DFT results

PET-OMat-S (machine-learned potential) run on RuCo2NiSi8 (No. 47) finished: arithmetic mean of the Voigt and Reuss shear moduli = 45.40 GPa, polycrystalline Young's modulus (Hill) = 124.1 GPa
DFT (LDA) run on ordered In0.4Al0.6As (No. 160), +1% biaxial strain in the (0001) plane finished: orientationally averaged effective hole mass (harmonic average) = 0.124 m_0, strain energy = 2.037 meV per atom, mean in-plane normal stress in the tension-positive convention = 1.400 GPa
DFT-PBEsol run on Li4PCl (R-3m), -1% biaxial strain in the (0001) plane finished: average volume per atom = 18 Å³ per atom
PBE+D3(BJ) run on WSSe (No. 187) finished: average volume per atom = 19 Å³ per atom
DFT (LDA) run on SbNiS3 (No. 12) finished: ΔHf = -0.2 eV atom⁻¹
DFT (LDA) run on Sn6S5Se (No. 38), -2% biaxial strain in the (001) plane finished: computed energy gap = 0.0 eV
DFT-PBE run on ordered Hf0.5Zr0.5O2 (No. 115), at 3 GPa (remark: without LO-TO splitting) finished: ω_max(Γ) = 650 cm^-1
DFT-PBEsol run on In2GaAlO6 (No. 187) finished: arithmetic mean of the Voigt and Reuss shear moduli = 83.31 GPa, polycrystalline Young's modulus (Hill) = 218.3 GPa, elastic modulus C11 = 289.4 GPa, elastic modulus C12 = 152.5 GPa, elastic modulus C13 = 136.0 GPa
rev-vdW-DF2 run on hexagonal GeSb4Te7 (P-3m1), -1% uniaxial strain along [0001] finished: average volume per atom = 32 Å³ per atom
PET-OMAD-S (machine-learned potential) run on MgBi (No. 187), -1% biaxial strain in the (0001) plane finished: strain energy = 0.398 meV per atom, mean in-plane normal stress in the tension-positive convention = -0.220 GPa
PET-OMAD-S (machine-learned potential) run on WMo7N8 (P3m1) (remark: without LO-TO splitting) finished: ω_max(Γ) = 646 cm^-1
Stillinger-Weber (force field) run on Zn2Hg2S3Se (Pmm2), +0.8% uniaxial strain along [100] finished: average volume per atom = 23 Å³ per atom
DFT-PBEsol run on BaSrHfZrO6 (No. 47), +1% uniaxial strain along [001] finished: length of lattice vector a = 4.136 Å, unit cell dimension b = 5.837 Å, cell length c = 5.920 Å, crystallographic density Dx = 6.862 g cm⁻³, ⟨dNN⟩ = 2.239 Å, minimum distance from O to its nearest neighbors = 2.068 Å
DFT-PBE run on Ba3ZrTi2O9 (No. 65), -1.5% uniaxial strain along [100] finished: length of lattice vector a = 5.687 Å, unit cell dimension b = 17.37 Å, cell length c = 4.129 Å, crystallographic density Dx = 6.047 g cm⁻³, ⟨dNN⟩ = 2.166 Å, minimum distance from O to its nearest neighbors = 1.965 Å
DFT-PBE run on NiCu4Al2 (No. 160), +0.75% biaxial strain in the (0001) plane finished: length of lattice vector a = 2.703 Å, cell length c = 42.72 Å, crystallographic density Dx = 6.762 g cm⁻³, ⟨dNN⟩ = 2.542 Å, minimum distance from Ni to its nearest neighbors = 2.457 Å, longest Ni bond length in the first coordination shell = 2.703 Å
DFT-PBE run on CuRh2O4 (No. 227), +1.5% uniaxial strain along [110] finished: total magnetic moment per atom = 0.1 Bohr magnetons per atom